Within DFT-HSE06, Mg3Y3PtPd2 (space group P31m) is found to have a DOS within ~0.4 eV of E_F of 0.588 states/eV per atom.
The Cᵢ⁰ defect in Mg₃Y₃IrAgCu (space group P3, No. 143) (cell size N_atoms = 27) was studied in DFT-r2SCAN, where its DOS within ~0.4 eV of E_F equals 0.644 states/eV per atom.
Within DFT (LDA), the V_Cu⁰ defect in Sc₂CuAl (space group P4/mmm, No. 123) (cell size N_atoms = 32) is found to have a DOS within ~0.4 eV of E_F of 0.796 states/eV per atom.
Sr₃AlO (space group Pm-3m, No. 221) was studied in DFT-PBEsol, where its DOS within ~0.4 eV of E_F equals 0.704 states/eV per atom, its arithmetic mean of the Voigt and Reuss shear moduli equals 22.08 GPa, its Young's modulus E in the Hill approximation equals 56.56 GPa, its single-crystal elastic constant C11 equals 59.12 GPa, its single-crystal elastic constant C12 equals 34.94 GPa and its single-crystal elastic constant C44 equals 33.03 GPa.
Within DFT-PBEsol, the Li_Ni defect in Pd₅Ni₂ (space group I4/mmm, No. 139) (1 of 10 replaced) is found to have a DOS within ~0.4 eV of E_F of 1.563 states/eV per atom, a spin polarization P close to the Fermi level of -27.48 %, a net spin magnetisation per cell of 11.86 μ_B and a largest local magnetic moment (spin contribution) of 0.783 μ_B.
The Os_Fe defect in Nb₅Fe (space group P4/mmm, No. 123) (1 of 4 replaced) was studied in DFT-r2SCAN, where its DOS within ~0.4 eV of E_F equals 0.970 states/eV per atom, its spin polarization P close to the Fermi level equals 5.59 %, its net spin magnetisation per cell equals 1.661 μ_B and its largest local magnetic moment (spin contribution) equals 2.179 μ_B.
Within DFT-PBEsol, Hf₄C₂AsTe (space group P-6m2, No. 187) is found to have a DOS within ~0.4 eV of E_F of 0.330 states/eV per atom.
The Cd_Pd defect in cubic palladium diselenide (1 of 8 replaced) was studied in r2SCAN+SOC, where its DOS within ~0.4 eV of E_F equals 0.525 states/eV per atom.
The Mo_V defect in A15 V₃Sn (dopant: Mo, 8.33%) was studied in AM05, where its DOS within ~0.4 eV of E_F equals 1.277 states/eV per atom.
Within rev-vdW-DF2, MoOI4 (space group P1) is found to have a DOS within ~0.4 eV of E_F of 0.571 states/eV per atom.
Ge₆Si₅C₃ (space group Cm, No. 8) was studied in r2SCAN+SOC, where its DOS within ~0.4 eV of E_F equals 0.053 states/eV per atom.
The V_Mg⁰ defect (next to 6 Mg, 2 Y and 4 Zn) in Mg₇YZn₅ (space group Cm, No. 8) (cell size N_atoms = 26) was studied in r2SCAN-L, where its DOS within ~0.4 eV of E_F equals 0.394 states/eV per atom.
Within WC, the Ga_V defect in C15 Laves phase TaV₂ (1 of 16 replaced) is found to have a DOS within ~0.4 eV of E_F of 1.014 states/eV per atom.
Within r2SCAN+D3(BJ), ZnVO₃ (space group Pnma, No. 62) is found to have a DOS within ~0.4 eV of E_F of 0.218 states/eV per atom, a spin polarization P close to the Fermi level of 99.80 % and a largest local magnetic moment (spin contribution) of 0.895 μ_B.
The Br_S defect in lautite (CuAsS) (1 of 8 replaced) was studied in DFT (LDA), where its DOS within ~0.4 eV of E_F equals 0.183 states/eV per atom.
Within HISS, the P_C defect (site 1 of 4) in Ge₇Si₅C₄ (space group P1, No. 1) (1 of 8 replaced) is found to have a DOS within ~0.4 eV of E_F of 0.104 states/eV per atom.
Within DFT-PBEsol, SrCaAuAl (space group Amm2) is found to have a DOS within ~0.4 eV of E_F of 0.772 states/eV per atom.
The Au_Co defect (site 1 of 6) in Co₁₁Cu₃ (space group P-6m2, No. 187) (dopant: Au, 9.09%) was studied in MS-PBEl, where its DOS within ~0.4 eV of E_F equals 0.689 states/eV per atom, its spin polarization P close to the Fermi level equals -55.44 %, its net spin magnetisation per cell equals 17.23 μ_B and its largest local magnetic moment (spin contribution) equals 1.817 μ_B.
Within DFT (LDA), the Pt_Ir defect in MoIrO₆ (space group P4/mnc, No. 128) (1 of 4 replaced) is found to have a DOS within ~0.4 eV of E_F of 0.410 states/eV per atom.
Within DFT-PBEsol, a neutral Mn-on-Hf antisite in ScHf2Mn9 (space group C2/m) (36-atom cell) (remark: doubtful: it relaxed to a cell whose proportions differ from the given one's by over 8%) is found to have a DOS within ~0.4 eV of E_F of 1.325 states/eV per atom, a spin polarization P close to the Fermi level of -0.70 %, a net spin magnetisation per cell of 3.068 μ_B and a largest local magnetic moment (spin contribution) of 2.782 μ_B.
Within BEEF-vdW, La₂Rh₄ZnGa₃ (space group P-4m2, No. 115) is found to have a DOS within ~0.4 eV of E_F of 0.509 states/eV per atom.
The I_Te defect (next to 3 Cu and 2 Ti) in a sheet of Cu₂TiTe₃ (dopant: I, 5.56%) was studied in r2SCAN-L, where its DOS within ~0.4 eV of E_F equals 0.413 states/eV per atom.
Within DFT-HSE06, the Si_As defect in YPt₅As (space group P4/mmm, No. 123) (1 of 4 replaced) is found to have a DOS within ~0.4 eV of E_F of 0.151 states/eV per atom.
Within rVV10, the Se_Te defect (3-fold site) in Sn₂Te₃ (space group R-3m, No. 166) (1 of 21 replaced) is found to have a DOS within ~0.4 eV of E_F of 0.571 states/eV per atom.
YCuAl (space group P-62m, No. 189) was studied in vdW-DF3-opt1, where its DOS within ~0.4 eV of E_F equals 0.546 states/eV per atom.
The Na_Sr defect in SrCa₂ZnN (space group Pmmm, No. 47) (1 of 6 replaced) was studied in DFT-PBEsol, where its DOS within ~0.4 eV of E_F equals 0.682 states/eV per atom.
Within DFT (LDA), Rb2OsF6 (space group P-3m1) is found to have a DOS within ~0.4 eV of E_F of 0.466 states/eV per atom, a spin polarization P close to the Fermi level of -96.74 % and a largest local magnetic moment (spin contribution) of 1.401 μ_B.
Ti12Zn11CoN4 (space group R-3m) was studied in vdW-DF3-opt2, where its DOS within ~0.4 eV of E_F equals 0.743 states/eV per atom.
The Co_Ni defect in B20 nickel monosilicide (dopant: Co, 6.25%) was studied in MVS, where its DOS within ~0.4 eV of E_F equals 0.308 states/eV per atom.
Within rMS-RPBEl, Ta3V7Ge6 (space group P-62m) is found to have a DOS within ~0.4 eV of E_F of 0.642 states/eV per atom.
Within DFT-PBEsol, CoCu2Al4 (space group R-3m) is found to have a DOS within ~0.4 eV of E_F of 0.481 states/eV per atom, a spin polarization P close to the Fermi level of -13.01 % and a largest local magnetic moment (spin contribution) of 0.598 μ_B.
The Hᵢ⁰ defect in Ti₂Ge (space group P4/nmm, No. 129) (cell size N_atoms = 24) was studied in DFT (LDA), where its DOS within ~0.4 eV of E_F equals 0.858 states/eV per atom.